Calculated properties

Compound; Case; Method; Remark; Mean length of the stretching bonds [Å]
a-SiO2 surface at a coverage of 4.1 OH/nm²; "band of the Hf-N stretch of N bonded to two C and Hf (mixed with the skeletal bend at N bonded to two C and Hf; the lower in wavenumber of 2 such; 2 modes per cell) at the reacting site before the step O-H* + O-Hf(NEtMe)3* → (O)2Hf(NEtMe)2* + HNEtMe (earlier: Hf(NEtMe)4 binds at O-H and loses NEtMe as HNEtMe), in-plane cell area of 1.5 nm²"; DFT (PBEsol); one small patch, and a learned potential made the glass; 2.044
clean (2 × 1) Si(001) surface; band of the Si-H stretch of SiH bonded to two Cl and Ge (one mode per cell) at the reacting site after the step SiH2Cl2(g) → SiHCl2* + H* (at the two atoms of one dimer (bare Ge and bare Ge)), in-plane cell area of 2.4 nm²; rev-vdW-DF2; the product may have lower forms; 1.495